Computed values

amorphous oxide with a metal composition of In:Ga:Zn = 2:3:1, Ga atom (bonded to 5 O; 3.76 Å from the defect) at an O vacancy holding one H (charge -1; as H on metal; the missing O was bonded to 1 In, 2 Ga and 1 Zn; nearest metals Zn at 1.6 Å, Ga at 2.0 Å, Ga at 2.1 Å, In at 2.5 Å and Ga at 2.9 Å) by DFT (r2SCAN) (remark: not checked against measurements; a learned potential made the glass; it may ionize in a larger cell; metals trap two of the electrons, and in HSE06 such forms are almost never as stable as charge +1; without the cell's charged background, about 0.2 eV higher per unit of positive charge; with the core hole its sign may differ) -> initial-state Ga 1s binding energy relative to the average for gallium in the defect-free film -0.06 eV, defect-induced initial-state shift in the Ga 1s binding energy of the same atom 0.02 eV